When ZrNb₄VN₆ (space group R3) is calculated with DFT-PBEsol, the lowest optical phonon at the zone centre (negative if imaginary) is 173.9 cm⁻¹, the resistivity from phonons at 300 K (in the basal plane) is 41.95 μΩ cm, the resistivity from phonons at 300 K (along c) is 23.63 μΩ cm, the electron-phonon coupling constant λ is 0.284 and the electrons' mean free path at 300 K is 6.604 nm.
When rock-salt zirconium mononitride (+2.25% shear strain between [001] and [110]) is calculated with DFT-HSE06, the lowest optical phonon at the zone centre (negative if imaginary) is 504.6 cm⁻¹.